DFT (PBE) gives SrCaTiO4 (I4mm, #107) a directionally averaged hole effective mass (harmonic mean) of 1.484 m_0.
WC predicts that Pb4Mg4S7Se (Cm) (-0.5% biaxial strain in the (100) plane) has a directionally averaged hole effective mass (harmonic mean) of 0.366 m_0.
LAK gives ordered Ta0.4Nb0.6C (Immm, #71) (remark: doubtful) a DOS within ~0.2 eV of EF of 0.322 states/eV per atom.
PET-OMAD-S+D3(BJ) (machine-learned potential) gives BaK2S2 (P-3m1, #164) a V/N of 30.2 A^3/atom.
TPSS gives ordered In0.75Al0.25N (Cm, #8) (-0.75% biaxial strain in the (001) plane) (remark: doubtful: the gap is so narrow that the bands may be inverted) a directionally averaged hole effective mass (harmonic mean) of 0.121 m_0.
DFT (PBE) predicts that ZrSi3O8 (P-4m2) (at 12 GPa) has an a of 3.566 angstrom, a unit-cell parameter c of 9.157 angstrom, a density ρ of 4.328 g cm⁻³ and an average nearest-neighbor distance of 1.772 angstrom.
DFT (PBE) predicts that ordered Sc0.4Ga0.2Al0.4N (C2/m, #12) (on the lattice of Sc2InAl2N5) has an average nearest-neighbor distance of 2.110 angstrom and a ⟨dNN⟩ (Ga site, 6-fold coordination) of 2.216 angstrom.
DFT (LDA) predicts that WS3 (P4/nmm, #129) (at 1.5 GPa) has a V/N of 25.9 A^3/atom.
DFT (PBEsol) gives Sr2RuSnO6 (P4/mmm, #123) (remark: doubtful) a V/N of 12.6 A^3/atom.
DFT (LDA) predicts that ordered In0.5Ga0.5AlO3 (Cm, #8) (-1% biaxial strain in the (001) plane) has a directionally averaged hole effective mass (harmonic mean) of 1.119 m_0, an E(ε) − E(0) of 1.119 meV atom⁻¹ and a ⟨σ∥⟩ (tension positive) of -1.713 GPa.
DFT (PBEsol) gives ordered Hf1.5Zr0.5N (Amm2, #38) (+1.2% uniaxial strain along [001]) an a of 3.226 angstrom, a b-axis lattice constant of 7.454 angstrom, a unit-cell parameter c of 7.635 angstrom, a density ρ of 11.84 g cm⁻³, an average nearest-neighbor distance of 2.221 angstrom and a shortest center-to-vertex distance in the Hf coordination polyhedron of 2.207 angstrom.
PW91 predicts that Li2NbSbO6 (R3, #146) (on the lattice of Li2NbBiO6) (remark: doubtful) has an electron effective mass m* of 0.81 m_0.